Calculated properties

When BaPb₂F₆ (barium lead fluoride) [P6̄2m] is calculated with the Bethe-Salpeter equation (on r²SCAN's bands), the binding energy of the lowest singlet exciton by the Bethe-Salpeter equation is 0.583 eV, the height of the first bright exciton above the lowest singlet is 0.000 meV, the separation of the lowest singlet from the first that isn't dark is 0.000 meV, the total oscillator strength of the first bright exciton is 1.92 per nm³ and the best-polarised oscillator strength of the first bright exciton is 5.8 per nm³.
When Hf₅ON₄ [I4/m] is calculated with DFT (r2SCAN), the net magnetic moment is 0.0 μB per atom.
We ran linear response in r²SCAN on BaTiNb₂N₄ (barium titanium niobium nitride) [P4/nmm] (spin-orbit: if heavy) and found that its electron-phonon coupling λ is 0.61.
When the (11-20) surface of Mo2Tc [P-3m1] is calculated with r²SCAN+rVV10, the work function is 4.8 eV.